First-principles data

a-HfO2/O-Ru(C6H6)(chd·H)* with 6.7 OH nm⁻², formed via O-H* + Ru(C6H6)(chd) → O-Ru(C6H6)(chd·H)*, reaction Ru(C6H6)(chd·H)* + H2 → RuH(C6H6)* + chd·H2, supercell area of 1.19 nm²
functional: r2SCAN+rVV10
remark: not checked against measurements; one patch of a glass that a learned potential made; other bonds change too
final-state energy with products adsorbed, relative to reactants at infinite separation: 0.22 eV
energy of the separated products relative to the separated reactants: 0.72 eV
by-product desorption energy: 0.50 eV